First-principles data

r2SCAN ΔSCF on HSE06 geometries predicts that an O atom (bonded to 2 Si at 1.61 to 1.62 Å with an angle of 138°; 2.2 Å from the defect's centre; 1.8 Å into the amorphous SiO2 from the interface) at a Si dangling bond (backed by two O and one Si) with added Cl (charge 0; 1.8 Å into the amorphous SiO2 from the interface) in a stack of SiO2/Si(110) (remark: atoms' shifts narrowly missed their lab check; one small model of the interface) has a core-level O 1s binding-energy shift (relative to the same atom without the defect) of 0.18 eV. HSE06 ΔSCF on r2SCAN geometries predicts that the O atom (of those within 4 Å) whose 1s level changes most at an O vacancy holding one H (charge -1; with two electrons trapped on metals) in amorphous In-Ga-Zn oxide (In:Ga:Zn = 5:1:6) (remark: not checked against measurements; a learned potential made the glass; without the cell's charged background, about 0.2 eV higher per unit of positive charge; most sites may ionize in a larger cell; some sites aren't minima in HSE06; some sites include a lasting rearrangement of the glass; most sites are probably less stable than at charge +1) has a core-level O 1s binding-energy shift (relative to its element's mean in the defect-free film, mean over 28 sites) of -0.33 eV, a core-level O 1s binding-energy shift (relative to its element's mean in the defect-free film, lowest of 28 sites) of -1.51 eV and a core-level O 1s binding-energy shift (relative to its element's mean in the defect-free film, highest of 28 sites) of 0.77 eV. all-electron r2SCAN ΔSCF on r2SCAN+rVV10 geometries gives an O atom (bonded to C) of gaseous acetaldehyde (MeCHO) (free gas-phase molecule) a core-level O 1s binding-energy shift (relative to O bonded to 2 H in gaseous H2O) of -1.45 eV. HSE06 ΔSCF on r2SCAN geometries predicts that the O atom (of those within 4 Å) whose 1s level changes most at an O vacancy holding one H (charge +1) in In-Ga-O in the amorphous phase (In:Ga at. ratio 2:1) (remark: not checked against measurements; a learned potential made the glass; without the cell's charged background, about 0.2 eV higher per unit of positive charge; some sites aren't minima in HSE06; some sites include a lasting rearrangement of the glass) has a core-level O 1s binding-energy shift (relative to its element's mean in the defect-free film, mean over 24 sites) of 0.15 eV, a core-level O 1s binding-energy shift (relative to its element's mean in the defect-free film, lowest of 24 sites) of -0.63 eV, a core-level O 1s binding-energy shift (relative to its element's mean in the defect-free film, highest of 24 sites) of 0.69 eV, a core-level O 1s binding-energy shift (relative to its element's mean in the defect-free film, mean over the 5 sites where it's bonded to 2 In and 1 Ga) of -0.08 eV, a core-level O 1s binding-energy shift (relative to its element's mean in the defect-free film, mean over the 3 sites where it's bonded to 2 In and 2 Ga) of 0.37 eV and a core-level O 1s binding-energy shift (relative to its element's mean in the defect-free film, mean over the 8 sites where it's bonded to 3 In and 1 Ga) of 0.35 eV. r2SCAN ΔSCF gives an O atom (neighbours Ga at 1.83 Å (which has 4 O), Ga at 1.87 Å (4 O), Ga at 2.18 Å (6 O); 2.01 Å from the defect) at an O vacancy (charge +2; the missing O was bonded to 2 Ga and 1 Zn; nearest metals Zn at 1.6 Å, Ga at 2.2 Å, Ga at 2.6 Å, Zn at 3.2 Å and Ga at 3.3 Å) in Ga-Zn-O in the amorphous phase (Ga:Zn at. ratio 1:1) (remark: not checked against measurements; a learned potential made the glass; includes a lasting rearrangement of the glass; without the cell's charged background, about 0.2 eV higher per unit of positive charge) a core-level O 1s binding-energy shift (relative to its element's mean in the defect-free film) of 0.38 eV. r2SCAN ΔSCF on HSE06 geometries predicts that an O atom (bonded to 3 Al at 1.79 to 1.91 Å; 2.5 Å from the defect's centre; 2.8 Å into the amorphous Al2O3 from the interface) at an O vacancy (charge 0; 3.1 Å into the amorphous Al2O3 from the interface) in a stack of amorphous HfO2 on amorphous Al2O3 (remark: atoms' shifts narrowly missed their lab check; one small model of the interface) has a core-level O 1s binding-energy shift (relative to the same atom without the defect) of 0.07 eV. r2SCAN ΔSCF on HSE06 geometries gives an O atom (bonded to 2 Si at 1.63 to 1.66 Å with an angle of 118°; 5.2 Å from the defect's centre; 1.2 Å into the amorphous SiO2 from the interface) at an O vacancy (charge 0; 2.5 Å into the monoclinic HfO2 from the interface) in a stack of monoclinic HfO2(001) on amorphous SiO2 (remark: atoms' shifts narrowly missed their lab check; one small model of the interface; includes this model's interface dipole) a core-level O 1s binding-energy shift (relative to the mean line inside the monoclinic HfO2 without the defect) of 1.30 eV. HSE06 ΔSCF gives an O atom (bonded to 2 Si at 1.65 to 1.68 Å and 1 La at 2.48 Å; bonded to the added La; 0.6 Å into the amorphous SiO2 from the interface) at an O vacancy with 2 La in place of Hf and Zr beside it (charge 0; 0.8 Å into the orthorhombic Hf0.5Zr0.5O2 from the interface) in a stack of o-Hf0.5Zr0.5O2(100)/a-SiO2 heterostructure (remark: atoms' shifts narrowly missed their lab check; one small model of the interface; the alloy is an ordered stand-in; includes a wider rearrangement of the stack; atoms move off their sites; includes this model's interface dipole) a core-level O 1s binding-energy shift (relative to the mean line inside the orthorhombic Hf0.5Zr0.5O2 without the defect) of 2.52 eV. LAK ΔSCF on r2SCAN geometries gives an O atom (neighbours Ga at 1.84 Å (which has 4 O), Zn at 1.89 Å (4 O), Zn at 1.94 Å (4 O)) in amorphous Ga-Zn oxide (Ga:Zn = 1:2) (defect-free, quenched sample 5) (remark: not checked against measurements; a learned potential made the glass) a core-level O 1s binding-energy shift (relative to its element's mean in the defect-free film) of 0.03 eV. r2SCAN ΔSCF predicts that an O atom (neighbours Ga at 1.84 Å (which has 4 O), Ga at 1.85 Å (4 O), In at 2.20 Å (6 O)) in In-Ga-O in the amorphous phase (In:Ga at. ratio 1:1) (undefected host, quenched structure no. 6) (remark: not checked against measurements; a learned potential made the glass) has a core-level O 1s binding-energy shift (relative to its element's mean in the defect-free film) of -0.26 eV. LAK ΔSCF on r2SCAN geometries gives an O atom (neighbours Ga at 1.88 Å (which has 4 O), Ga at 2.01 Å (4 O), Zn at 2.07 Å (4 O), In at 2.24 Å (5 O); 2.52 Å from the defect) at an O vacancy (charge +2; the missing O was bonded to 2 Ga and 1 Zn; nearest metals Ga at 1.8 Å, Zn at 1.9 Å, Ga at 2.7 Å, Ga at 2.7 Å and Ga at 3.4 Å) in amorphous In-Ga-Zn-O (In:Ga:Zn = 2:1:1) (remark: not checked against measurements; a learned potential made the glass; without the cell's charged background, about 0.2 eV higher per unit of positive charge) a core-level O 1s binding-energy shift (relative to its element's mean in the defect-free film) of 1.10 eV. HSE06 ΔSCF on r2SCAN+rVV10 geometries predicts that an O atom (bonded to H and C, and to Al of the surface) of intact adsorbed acetic acid on pristine α-Al2O3(1-102) (adsorbed at a surface density of 0.82 × 10¹⁴ per cm²) (remark: not checked against measurements; at best metastable, as a reacted form is lower) has a core-level O 1s binding-energy shift (relative to O bonded to H and C in gaseous AcOH) of -1.58 eV. PBEsol ΔSCF on r2SCAN+rVV10 geometries gives a surface O atom (bonded to 3 La, and to Al of the adsorbate; 0.7 Å below the adsorbate-free surface's top heavy atom) beside the adsorbed product of the step O-AlMe(OiPr)* + H2O → O-Al(OH)(OiPr)* + CH4 (earlier: AlMe2(OiPr) monomer binds at O-H and loses Me as CH4) on hydroxylated hexagonal La2O3(0001) with a surface OH concentration of 10.0 × 10¹⁴ cm⁻² (adsorbed at a surface density of 0.83 × 10¹⁴ per cm²) (remark: its lab check passed, but had no case like this; one of several forms of this termination; the surface is metastable, as it has a lower form; the substrate's O line converged slowly; the product may have lower forms; a little less sure, as it converged slowly) a core-level O 1s binding-energy shift (relative to the substrate's own line) of 0.78 eV. LAK ΔSCF on r2SCAN geometries predicts that an O atom (neighbours Ga at 1.85 Å (which has 4 O), Zn at 1.93 Å (4 O), Zn at 1.98 Å (4 O); 2.48 Å from the defect) at an O vacancy holding one H (charge -1; as H on metal; the missing O was bonded to 2 In and 1 Ga; nearest metals In at 1.9 Å, Ga at 1.9 Å, In at 2.4 Å, Zn at 2.6 Å and Zn at 3.3 Å) in amorphous In-Ga-Zn-O (In:Ga:Zn = 2:1:3) (remark: not checked against measurements; a learned potential made the glass; it may ionize in a larger cell; metals trap two of the electrons, and in HSE06 such forms are almost never as stable as charge +1; without the cell's charged background, about 0.2 eV higher per unit of positive charge) has a core-level O 1s binding-energy shift (relative to its element's mean in the defect-free film) of -0.09 eV. r2SCAN ΔSCF on r2SCAN+rVV10 geometries gives an O atom (in C6H15O6Si; bonded to C and O) of the adsorbed product of the step O-Si(OEt)3* + O3 → O-Si(OEt)2(OCHMe-OOOH)* (earlier: Si(OEt)4 binds at O-H and loses OEt as EtOH) on OH-terminated α-cristobalite SiO2(101) bearing 4.9 single Si–OH groups per square nanometer (adsorbed at a surface density of 0.61 × 10¹⁴ per cm²) (remark: not checked against measurements; the product may have lower forms) a core-level O 1s binding-energy shift (relative to O bonded to O in gaseous O3) of -2.25 eV, an initial-state part of the O 1s shift (relative to O bonded to O in gaseous O3) of -0.62 eV and a final-state (screening) part of the O 1s shift (relative to O bonded to O in gaseous O3) of -1.63 eV. PBEsol ΔSCF on HSE06 geometries gives an O atom (bonded to 2 Al at 1.79 to 1.83 Å and 1 Zn at 2.11 Å; 4.1 Å from the defect's centre; 0.6 Å into the amorphous Al2O3 from the interface) at an O vacancy with 2 N in place of 2 O beside it (charge +2; 1.2 Å into the amorphous Al2O3 from the interface) in a stack of Al2O3 on InGaZn4O7 (both amorphous) (remark: atoms' shifts narrowly missed their lab check; one small model of the interface; includes a wider rearrangement of the stack) a core-level O 1s binding-energy shift (relative to the mean line inside the amorphous Al2O3 without the defect) of 0.47 eV, an initial-state part of the O 1s shift (relative to the mean line inside the amorphous Al2O3 without the defect) of 1.02 eV and a final-state (screening) part of the O 1s shift (relative to the mean line inside the amorphous Al2O3 without the defect) of -0.55 eV.